DFT results

DFT-r2SCAN gives a neutral tantalum vacancy in orthorhombic lanthanum tantalum nitride (LaTa2N4) (Cmcm) (supercell size: 42 atoms, reference: pure elements) a formation energy of 4.64 eV.
DFT-HSE06 predicts that a neutral boron vacancy (4-fold site) in rhombohedral vanadium boride (VB3) (R-3m) (32-atom cell, V-rich growth conditions) (remark: doubtful: it includes the strain energy of another functional's geometry) has a formation energy of 1.64 eV.